Calculated properties

[rVV10] Mo2Ti2S3Te5 (P3m1): average volume per atom = 24.0 Å^3/atom